Computed values

cubic Y<sub>2</sub>O<sub>3</sub>, silicon-on-yttrium substitution, charge +2, spin 1/2, on the Y site with 6 O at a mean 2.28 Å, about C1 symmetry, nucleus: Y with 6 O at 2.21 to 2.48 Å, 2.23 Å from the atom with the most spin; hybrid DFT (HSE06) (remark: the isotropic part lacks core polarization); ⁸⁹Y isotropic hyperfine coupling constant: 8.55 MHz; Y-89 axial HFCC b (A∥ = a<sub>iso</sub> + 2b): 0.18 MHz